DFT results

With optB86b-vdW, we obtain for a bilayer of GaSe-type In2SeTe (Se-In-In-Te from the bottom) on GaSe-type In2SeTe (Te-In-In-Se from the bottom) in AbbA AbbA stacking (sites lettered from the bottom, anions in capitals) (remark: not checked against measurements; sensitive to the choice of valence shells) an energy relative to AbbA BccB stacking of 113.03 meV per unit cell and an interlayer spacing between the facing atomic planes of 3.807 Å.
With r2SCAN, we obtain for Mg on Al's site next to Si on Al's site in wurtzite AlN (P63mc) (charge 0, atom: Mg with 4 N at 2.01 to 2.07 Å, part of the defect) a Bader charge of Mg (ground state) of 1.61 e.
With r2SCAN, we obtain for W substituting for Si at the (114)[1-10] symmetric tilt grain boundary in C11b MoSi2 (one solute atom per 0.81 nm²) (remark: not checked against measurements; the fracture surfaces are metastable; the host has moments that may be an artifact) a Rice-Wang change in the work of separation per solute atom (negative if embrittling) (solute at its most stable site on either fracture surface) of 0.52 eV, a change in the work of separation per area (solute at its most stable site on either fracture surface) of 0.10 J/m² and a free-surface segregation energy from a substitutional site in bulk MoSi2 (negative if bound) (solute at its most stable site on either fracture surface) of -2.34 eV.
With HSE06, we obtain for O on N's site with added H near the interface of Si3N4 on the polar faces of GaN (distance from interface 1 3.9 Å, within GaN, (0001) Ga-face in contact with Si3N4) (remark: one site in one model; this method missed its lab check) a transition level above valence band of GaN (+2/0) of 2.13 eV.
Calculations on a freestanding (10-10) thin film (t = 2.99 nm) of Pt2Al3 (P-3m1, #164) (25 atomic planes, both outermost planes Al, [0001] transport at 300 K) with PBEsol + non-self-consistent spin-orbit coupling on rescaled r2SCAN geometries (remark: not checked against measurements) yield a ballistic conductance per width of 9.58 G₀/nm, a ballistic conductance per cross-sectional area of 0.249 ×10¹⁵ S/m², a ratio to the bulk's ballistic conductance per area of 0.817 and a ratio to the bulk's conductivity (at the same constant relaxation time) of 0.725.
With r2SCAN on HSE06 geometries, we obtain for Zn-site Rh in B4 zinc(II) oxide (charge +2, spin 1/2, about Cs symmetry, nucleus: O with 3 Zn at 2.02 to 2.03 Å and 1 Rh at 2.05 Å, 2.05 Å from the atom with the most spin) a quadrupole coupling eQVzz/h of ¹⁷O of -4.05 MHz and a net spin on the atom (in its Voronoi cell) of 0.004 electrons.
With TASK on r2SCAN geometries, we obtain for orthorhombic Pmc2₁ MgZnO2 with Zr at 1.3×10²¹ cm⁻³ on 6.25% of Mg sites (periodically doped ordered alloy, neutral impurities, r2SCAN cell parameters from before doping, excluding SOC) (remark: not checked against measurements) a band velocity relative to the undoped band's (corrected for the array's band folding, at the Fermi surface) of 0.98, a spectral weight kept by the unfolded band (at the Fermi surface) of 90 %, a share of the band on Zr (at the Fermi surface) of 3.5 % and a share of the band on the replaced atom before doping (at the Fermi surface) of 0.4 %.
With r2SCAN-D4//ωB97X-D3(BJ), we obtain for the gas-phase dissociative ionization e⁻ + Hf(GeH3)(NMe2)3 → Hf(GeH3)(NMe2)2 + NMe2⁺ (rearranged) + 2 e⁻ (remark: not checked against measurements) a thermochemical threshold energy at 0 K of 10.13 eV.